Simulation summary

- monoclinic gallia, C_O-Sn_Ga, charge 0, spin 1/2, on the Ga site with 6 O at a mean 2.00 Å and the O site with 3 Ga at a mean 1.87 Å, about Cs symmetry, nucleus: O with 3 Ga at 1.84 to 1.96 Å, 2.75 Å from the atom with the most spin: HSE06 (remark: this charge is never the stable one) principal ¹⁷O hyperfine value (smallest in size) -23.7 MHz, principal ¹⁷O hyperfine value (middle in size) -23.8 MHz, principal ¹⁷O hyperfine value (largest in size) -46.2 MHz, core-polarization part of the isotropic ¹⁷O hyperfine coupling 5.81 MHz